DFT results

Within r²SCAN, Cs4TeSeO8 [Cmmm] is found to have a calculated bandgap of 0.73 eV.

Within r²SCAN, Ba2CuF6 [Cmce] is found to have a calculated widest band gap in the vicinity of the Fermi level of 3.236 eV and a calculated E_LUMO − E_HOMO of 1.653 eV.